Task: estimate the DFT-r2SCAN result for Y2Pt4Zn5 in Fmmm, no. 69.
Answer: interband imaginary permittivity ε″ at 3 eV 10 and interband imaginary permittivity ε″ at 5 eV 7.3

Q: What does DFT-r2SCAN give for Ti5Si2Te in I4/mcm, no. 140?
A: The interband imaginary permittivity ε″ at 3 eV is 13 and the interband imaginary permittivity ε″ at 5 eV is 8.7.

Q: What does DFT-r2SCAN give for Cu2Al in I4/mmm, no. 139?
A: The interband imaginary permittivity ε″ at 3 eV is 16 and the interband imaginary permittivity ε″ at 5 eV is 5.8.

Q: What does DFT-r2SCAN give for Ba4InNb3O12 in Im-3m, no. 229?
A: The interband imaginary permittivity ε″ at 0.5 eV is 0.10, the interband imaginary permittivity ε″ at 0.75 eV is 1.2, the interband imaginary permittivity ε″ at 1 eV is 11, the interband imaginary permittivity ε″ at 1.25 eV is 4.0, the interband imaginary permittivity ε″ at 1.5 eV is 1.4 and the interband imaginary permittivity ε″ at 2 eV is 0.07.

Q: What does DFT-r2SCAN give for ordered Y3GeSe1.5S0.5 in C2/m, no. 12?
A: The interband imaginary permittivity ε″ at 3 eV is 6.9 and the interband imaginary permittivity ε″ at 5 eV is 6.7.

Q: What does r²SCAN+rVV10 give for La3IrNSe in P2_1/m, no. 11?
A: The interband imaginary permittivity ε″ at 3 eV is 9.3 and the interband imaginary permittivity ε″ at 5 eV is 8.8.

Task: estimate the r²SCAN+rVV10 result for AuRhTe4 in P2/m, no. 10.
Answer: interband imaginary permittivity ε″ at 3 eV 16 and interband imaginary permittivity ε″ at 5 eV 6.3

Task: estimate the DFT-r2SCAN result for TaNb2W3Mo6 in Immm, no. 71.
Answer: interband imaginary permittivity ε″ at 3 eV 23 and interband imaginary permittivity ε″ at 5 eV 22

Q: What does DFT-r2SCAN give for MgRh3Si7 in R-3c, no. 167?
A: The interband imaginary permittivity ε″ at 0.5 eV is 31, the interband imaginary permittivity ε″ at 0.75 eV is 9.0, the interband imaginary permittivity ε″ at 1 eV is 11, the interband imaginary permittivity ε″ at 1.25 eV is 16, the interband imaginary permittivity ε″ at 1.5 eV is 23 and the interband imaginary permittivity ε″ at 2 eV is 19.

Task: estimate the DFT-r2SCAN result for ordered Sr0.5Ca0.5YS2 in P2/m, no. 10.
Answer: interband imaginary permittivity ε″ at 3 eV 0.61 and interband imaginary permittivity ε″ at 5 eV 3.2

Q: What does DFT-r2SCAN give for YNi4Sn in F-43m, no. 216?
A: The interband imaginary permittivity ε″ at 0.5 eV is 74, the interband imaginary permittivity ε″ at 0.75 eV is 43, the interband imaginary permittivity ε″ at 1 eV is 37, the interband imaginary permittivity ε″ at 1.25 eV is 33, the interband imaginary permittivity ε″ at 1.5 eV is 16 and the interband imaginary permittivity ε″ at 2 eV is 20.

Task: estimate the r²SCAN+rVV10 result for Hg2GePo4 in I-4, no. 82.
Answer: interband imaginary permittivity ε″ at 3 eV 11 and interband imaginary permittivity ε″ at 5 eV 7.6